Simulation summary

atomic H adsorbate on the Si-terminated CoSi2 (111) facet, H at 2.0 at./nm², strongest binding site by rev-vdW-DF2 -> max. host atom displacement 0.12 Å, lattice distortion energy of the host 0.07 eV
saddle point for C migration into the Ru(10-10) surface, 1.4 C/nm², most stable surface site ↔ most stable subsurface site within the top 2.15 Å by rev-vdW-DF2 -> max. host atom displacement 0.83 Å, lattice distortion energy of the host 1.70 eV
O_ad on NiSi(111) (mixed Ni/Si termination), axes b < a < c, the most weakly bound atom of an adsorbed layer of 10.4 O atoms/nm² (8 per cell), with the others left on the surface, most stable site by rev-vdW-DF2 (remark: the layer reconstructs the surface, and other reconstructions may be lower) -> Δr_max of the host atoms (due to all O in the cell) 1.93 Å, O-induced host strain energy (supercell total for all O atoms) 4.84 eV
subsurface H_i in WSi2(112) (tetragonal, Si termination), areal hydrogen concentration 1.2 nm⁻², lowest-energy configuration with the atom in the first 2.15 Å below the surface by rev-vdW-DF2 -> max. host atom displacement 0.53 Å, lattice distortion energy of the host 0.47 eV